Computed values

r2SCAN gives an In atom (with a share of the trapped electrons; neighbours O at 2.08, 2.21, 2.26, 2.28 and 2.37 Å; nearest metal Ga at 2.80 Å; 1.86 Å from the defect) at an O vacancy (charge 0; the missing O was bonded to 1 In, 1 Ga and 2 Zn; nearest metals Ga at 1.7 Å, In at 1.9 Å, Zn at 2.0 Å, Zn at 2.6 Å and Ga at 2.8 Å) in amorphous 2:1:3 indium-gallium-zinc oxide (remark: not checked against measurements; a learned potential made the glass; it may ionize in a larger cell; with the core hole its sign may differ) an initial-state contribution to the In 1s binding energy shift from the average over In atoms in the defect-free film of -0.03 eV and an initial-state In 1s core-level binding energy shift relative to the same atom in the defect-free structure of 0.21 eV.

r2SCAN predicts that an In atom (bonded to 5 O; 3.73 Å from the defect) at interstitial H (charge -1; as H on metal; nearest metals Zn at 1.7 Å, Zn at 1.8 Å, Zn at 3.5 Å, Ga at 3.6 Å and In at 3.7 Å) in a-InGaZnO4 (low density, 5.24 g/cc) (remark: not checked against measurements; a learned potential made the glass; usually not the lowest form at this charge; includes a lasting rearrangement of the glass; without the cell's charged background, about 0.2 eV higher per unit of positive charge; with the core hole its sign may differ) has an initial-state contribution to the In 1s binding energy shift from the average over In atoms in the defect-free film of 0.14 eV and an initial-state In 1s core-level binding energy shift relative to the same atom in the defect-free structure of -0.22 eV.